Computed values

Compound & Space group & System & Method & Remark & Result \\
\hline
beta-silicon nitride & - & magnesium interstitial (Mg$_\text{i}$), in the q = +2 charge state & DFT-PBEsol & rough, as an atom is too loosely held to be harmonic & Mg self-force constant along the softest principal axis 1.7 eV/Å²; intermediate principal on-site spring constant k$_{mid}$ of magnesium 6.6 eV/Å²; on-site force constant of Mg along the stiffest direction 6.6 eV/Å² \\
gallium(III) arsenide & - & magnesium interstitial (Mg$_\text{i}$), in the q = +2 charge state & DFT-HSE06 & - & on-site IFC of Mg (isotropic) 7.2 eV/Å² \\
indium gallium zinc oxide & R3m & magnesium-for-gallium substitution (Mg$_\text{Ga}$), ordered model, q = -1 & DFT-PBEsol & - & Mg self-force constant along the softest principal axis 11.4 eV/Å²; intermediate principal on-site spring constant k$_{mid}$ of magnesium 13.1 eV/Å²; on-site force constant of Mg along the stiffest direction 13.1 eV/Å² \\
silicon & - & magnesium on a lattice site (Mg$_\text{Si}$), in the q = -2 charge state & DFT-HSE06 & - & on-site IFC of Mg (isotropic) 8.6 eV/Å² \\